Calculated properties

| Compound | Symmetry | Theory | Result |
|---|---|---|---|
| Al1 La1 Ni4 | P-6m2 | r²SCAN | wavelength (dip in reflectance) 400 nm; reflectance (dip in reflectance) 47 % |
| Ga2 Ge2 Sr3 | Immm | r²SCAN | shear modulus 34.6 GPa; Young's modulus 82.7 GPa; Poisson ratio 0.19; density 4.73 g/cm³; hydrostatic bulk modulus 45.0 GPa; universal anisotropy index 0.15 |